{"formula": "a-Ta2O5 with chemisorbed Ru(EtCp) (OH: 4.7 nm⁻², bound through O, formed from Ru(EtCp)2 + O-H* with EtCpH released)", "case": "H2 adsorbed, cell footprint 1.27 nm²", "xc": "transition-state theory on HSE06-D3(BJ)//r²SCAN+rVV10", "remark": "not checked against measurements; one patch of a glass that a learned potential made; the adsorbed molecule has a nearly broken bond; the slab has a lower form", "Arrhenius activation energy of molecular desorption (250 °C) [eV]": 0.44, "log10 of the rate constant of molecular desorption in s⁻¹ (150 °C)": 10.3, "log10 of the rate constant of molecular desorption in s⁻¹ (250 °C)": 11.3, "log10 of the rate constant of molecular desorption in s⁻¹ (350 °C)": 12.0, "log10 of the rate constant of molecular desorption in s⁻¹ (450 °C)": 12.5}
{"formula": "amorphous Si3N4 with 4.3 NH2 and 4.3 NH per 100 Å² of surface", "case": "HfCl4 adsorbed, cell footprint 1.16 nm²", "xc": "transition-state theory on HSE06-D3(BJ)//r²SCAN+rVV10", "remark": "not checked against measurements; one patch of a glass that a learned potential made; the slab has a lower form", "Arrhenius activation energy of molecular desorption (250 °C) [eV]": 2.23, "log10 of the rate constant of molecular desorption in s⁻¹ (150 °C)": -8.9, "log10 of the rate constant of molecular desorption in s⁻¹ (250 °C)": -3.8, "log10 of the rate constant of molecular desorption in s⁻¹ (350 °C)": -0.3, "log10 of the rate constant of molecular desorption in s⁻¹ (450 °C)": 2.1}
{"formula": "amorphous Al2O3 with 7.2 OH/nm²", "case": "diethylzinc adsorbed, cell footprint 1.11 nm²", "xc": "transition-state theory on ωB97M-V//r²SCAN+rVV10", "remark": "not checked against measurements; one patch of a glass that a learned potential made; the slab has a lower form", "Arrhenius activation energy of molecular desorption (250 °C) [eV]": 1.06, "log10 of the rate constant of molecular desorption in s⁻¹ (150 °C)": 4.7, "log10 of the rate constant of molecular desorption in s⁻¹ (250 °C)": 7.1, "log10 of the rate constant of molecular desorption in s⁻¹ (350 °C)": 8.7, "log10 of the rate constant of molecular desorption in s⁻¹ (450 °C)": 9.9}
{"formula": "OH-covered wurtzite CoO(0001) (5.7 bridging OH/nm²) as a model for the native oxide on Co", "case": "bis(ethylcyclopentadienyl)ruthenium adsorbed on a full inhibitor layer of acetylacetone (enol) (bound by Hacac + OH* → C5H7O2* + H2O; 2.8 per nm²), less one molecule per cell,, cell footprint 1.40 nm²", "xc": "transition-state theory on rev-vdW-DF2//r²SCAN+rVV10", "remark": "not checked against measurements; this method nearly closes the oxide's gap; with estimated vibrations", "Arrhenius activation energy of molecular desorption (250 °C) [eV]": 0.59, "log10 of the rate constant of molecular desorption in s⁻¹ (150 °C)": 11.2, "log10 of the rate constant of molecular desorption in s⁻¹ (250 °C)": 12.6}
{"formula": "hydroxylated monoclinic ZrO2(-111), with 4.5 bridging OH per nm²", "case": "tricarbonyl(2,3-dimethylbutadiene)ruthenium adsorbed, 1.33 nm² cell", "xc": "transition-state theory on r²SCAN+rVV10", "remark": "not checked against measurements", "Arrhenius activation energy of molecular desorption (250 °C) [eV]": 0.84, "log10 of the prefactor of molecular desorption in s⁻¹ (250 °C)": 18.0, "log10 of the rate constant of molecular desorption in s⁻¹ (150 °C)": 8.0, "log10 of the rate constant of molecular desorption in s⁻¹ (250 °C)": 9.9, "log10 of the rate constant of molecular desorption in s⁻¹ (350 °C)": 11.2, "log10 of the rate constant of molecular desorption in s⁻¹ (450 °C)": 12.1}
{"formula": "amorphous TiO2 with 4.1 OH/nm²", "case": "tricarbonyl(trimethylenemethane)ruthenium adsorbed on a full inhibitor layer of pyridine (bound by pyridine + H* → C5H6N*; 1.4 per nm²), cell footprint 1.46 nm²", "xc": "transition-state theory on rev-vdW-DF2//r²SCAN+rVV10", "remark": "not checked against measurements; one patch of a glass that a learned potential made; the reference layer relaxed to a lower form; with estimated vibrations", "Arrhenius activation energy of molecular desorption (250 °C) [eV]": 0.49, "log10 of the rate constant of molecular desorption in s⁻¹ (150 °C)": 11.7, "log10 of the rate constant of molecular desorption in s⁻¹ (250 °C)": 12.8}
{"formula": "amorphous SiO2 with 4.1 OH/nm²", "case": "(cyclopentadienyl)tris(dimethylamido)hafnium adsorbed on a full inhibitor layer of bis(dimethylamino)dimethylsilane (bound by SiMe2(NMe2)2 + H* → SiC4H12N* + C2H7N; 2.1 per nm²), less one molecule per cell,, cell footprint 1.45 nm²", "xc": "transition-state theory on rev-vdW-DF2//r²SCAN+rVV10", "remark": "not checked against measurements; one patch of a glass that a learned potential made; the reference layer relaxed to a lower form; the slab has a lower form; with estimated vibrations", "Arrhenius activation energy of molecular desorption (250 °C) [eV]": 0.69, "log10 of the rate constant of molecular desorption in s⁻¹ (150 °C)": 10.8, "log10 of the rate constant of molecular desorption in s⁻¹ (250 °C)": 12.4}
{"formula": "bare copper(111)", "case": "H2O adsorbed on a full inhibitor layer of HCOOH (bound by HCOOH → CHO2* + ½ H2; 6.7 per nm²), cell footprint 1.48 nm²", "xc": "transition-state theory on optB88-vdW//r²SCAN+rVV10", "remark": "r2SCAN+rVV10 missed its lab check on layers' densities and losses; includes a rearrangement of the surface", "Arrhenius activation energy of molecular desorption (250 °C) [eV]": 0.51, "log10 of the rate constant of molecular desorption in s⁻¹ (150 °C)": 11.0, "log10 of the rate constant of molecular desorption in s⁻¹ (250 °C)": 12.2, "log10 of the rate constant of molecular desorption in s⁻¹ (350 °C)": 13.0}
{"formula": "bare tungsten(110)", "case": "MoCl5 adsorbed on a full inhibitor layer of bis(dimethylamino)dimethylsilane (bound by SiMe2(NMe2)2 → SiC4H12N* + C2H6N*; 1.3 per nm²), cell footprint 1.48 nm²", "xc": "transition-state theory on rev-vdW-DF2//r²SCAN+rVV10", "remark": "not checked against measurements; the adsorbed precursor is ionized, so this holds only at about one per cell; with estimated vibrations", "Arrhenius activation energy of molecular desorption (400 °C) [eV]": 1.49, "log10 of the rate constant of molecular desorption in s⁻¹ (250 °C)": 2.5, "log10 of the rate constant of molecular desorption in s⁻¹ (400 °C)": 5.7, "log10 of the rate constant of molecular desorption in s⁻¹ (550 °C)": 7.7}
{"formula": "(2×2) oxygen-covered Ru(0001) surface (¼ ML in threefold hcp sites)", "case": "MoF6 adsorbed, cell footprint 1.01 nm²", "xc": "transition-state theory on optB88-vdW//r²SCAN+rVV10", "remark": "not checked against measurements", "Arrhenius activation energy of molecular desorption (250 °C) [eV]": 0.71, "log10 of the rate constant of molecular desorption in s⁻¹ (150 °C)": 8.3, "log10 of the rate constant of molecular desorption in s⁻¹ (250 °C)": 9.9, "log10 of the rate constant of molecular desorption in s⁻¹ (350 °C)": 11.0, "log10 of the rate constant of molecular desorption in s⁻¹ (450 °C)": 11.8}
{"formula": "bare molybdenum(110)", "case": "MoO2Cl2 adsorbed on a full inhibitor layer of pyrrole (bound by pyrrole → C4H4N* + ½ H2; 4.6 per nm²), less one molecule per cell,, cell footprint 1.54 nm²", "xc": "transition-state theory on optB88-vdW//r²SCAN+rVV10", "remark": "not checked against measurements; the inhibitors move aside, over an unknown barrier; with estimated vibrations", "Arrhenius activation energy of molecular desorption (400 °C) [eV]": 3.89, "log10 of the rate constant of molecular desorption in s⁻¹ (250 °C)": -19.3, "log10 of the rate constant of molecular desorption in s⁻¹ (400 °C)": -10.9, "log10 of the rate constant of molecular desorption in s⁻¹ (550 °C)": -5.7}
{"formula": "amorphous MoO3 slab with a surface OH density of 4.1 per nm², modeling the native oxide on molybdenum", "case": "trimethoxy(propyl)silane adsorbed, cell footprint 1.46 nm²", "xc": "transition-state theory on r²SCAN+rVV10", "remark": "not checked against measurements; one patch of a glass that a learned potential made", "Arrhenius activation energy of molecular desorption (250 °C) [eV]": 1.01, "log10 of the prefactor of molecular desorption in s⁻¹ (250 °C)": 19.7, "log10 of the rate constant of molecular desorption in s⁻¹ (150 °C)": 7.6, "log10 of the rate constant of molecular desorption in s⁻¹ (250 °C)": 10.0, "log10 of the rate constant of molecular desorption in s⁻¹ (350 °C)": 11.5, "log10 of the rate constant of molecular desorption in s⁻¹ (450 °C)": 12.6}